formula & case & method & remark & detachment energy of hydrogen as a free atom when the Fermi level lies at the valence band edge of amorphous InGaZnO$_{4}$ [eV] & binding energy E$_{b}$ referenced to an isolated H atom, positive for a bound state, for the Fermi level at the middle of the amorphous InGaZnO$_{4}$ band gap [eV] & energy required to remove the H atom to a free atom, with the Fermi level at the CBM of amorphous InGaZnO$_{4}$ [eV] \\
\hline
tungsten on the gallium site with added hydrogen near the interface of a-HfO$_{2}$ on a-InGaZnO$_{4}$ & 2.8 Å from interface 1 on the amorphous InGaZnO$_{4}$ side & HSE06 & one site in one model; includes a wider rearrangement of the stack; an unsure charge correction; its depth differs with its charge; not checked against measurements & 5.41 & 4.10 & 2.79 \\